DFT results

| formula | space group | case | method | remark | result | experiment |
|---|---|---|---|---|---|---|
| W3MoS2Se6 | P3m1 | I substituting for S (next to 3 Mo), 1 in 6 | DFT (LDA) | doubtful | calculated largest spacing between adjacent energy levels near the Fermi level 0.404 eV | - |
| VSe<sub>2</sub> | P-3m1, trigonal | - | PBE+D3(BJ) | - | cell parameter a 3.302 Å; c lattice constant 5.973 Å; calculated density 6.149 g cm⁻³; average nearest-neighbour interatomic distance 2.473 Å; average spacing between neighboring layers 5.973 Å | a = 3.348, c = 6.122 Å (CdI2 type) |
| wurtzite AlN (10-10) | - | 10.7 Å slab | MEAM (force field) | - | surface energy σ 1.61 J/m2 | - |
| Ge<sub>5</sub>SiN<sub>8</sub> | I-4, tetragonal | neutral vacant nitrogen site (next to 3 Ge), 28 atoms/cell | DFT-PBEsol | doubtful: the moment doesn't fit the electron count, so bands are partly filled on this k-mesh | total spin moment m<sub>s</sub> of the cell 0.817 μB; highest spin magnetic moment among all atomic sites 0.068 μB | - |
| BaCd<sub>2</sub>SbBi (11-20) | P3m1, trigonal | 9.9 Å slab | DFT-PBE | - | ionization energy 3.70 eV | - |
| Mg<sub>3</sub>CdZn<sub>2</sub>O<sub>6</sub> | P3m1, trigonal | - | PBE+D3 | - | calculated largest spacing between adjacent energy levels near the Fermi level 1.068 eV; calculated gap between the highest occupied and lowest unoccupied levels 1.068 eV | - |
| TiAl<sub>3</sub>O<sub>6</sub> | R3, rhombohedral | - | SevenNet-l3i5 (machine-learned potential) | - | mean atomic volume 9.3 Å3/atom | - |
| Sc4SeTe5 | Cm | sheet, 1 layer | HSEsol | - | electron affinity χ 4.79 eV | - |
| CoSO | P3m1, trigonal | 2D sheet, 1L | rev-vdW-DF2 | - | cleaving energy 0.64 J/m2 | - |
| InGaAl2N4 | P-42m | neutral N interstitial, 32-atom cell | DFT (r2SCAN) | - | largest displacement magnitude among host-lattice atoms 0.679 Å | - |
| IrCo<sub>4</sub> (001) | C2/m, monoclinic | 16.1 Å slab | PET-OMat-S (machine-learned potential) | - | surface energy σ 2.70 J/m2 | - |
| CdCl2-type CoCl<sub>2</sub> | R-3m, rhombohedral | 2D sheet, 2 monolayers | PBEsol0 | - | electron affinity χ 3.82 eV | - |